Simulation summary

Q: What does DFT (r2SCAN) give for a Zn atom (neighbours O at 1.98, 2.12, 2.14 and 2.20 Å; H at 1.64 Å; nearest metal Zn at 2.69 Å; 1.64 Å from the defect) at an O vacancy holding one H (charge -1; as H on metal; the missing O was bonded to 1 In, 1 Ga and 2 Zn; nearest metals Zn at 1.9 Å, Zn at 2.1 Å, In at 2.7 Å, Ga at 2.7 Å and Zn at 3.1 Å) in non-crystalline InGaZnO4 (remark: such values missed their lab check; a learned potential made the glass; metals trap two of the electrons, and in HSE06 such forms are almost never as stable as charge +1)?
A: The electric quadrupole interaction constant C_Q(⁶⁷Zn) is 25.3 MHz and the electric-field-gradient (EFG) asymmetry η is 0.24.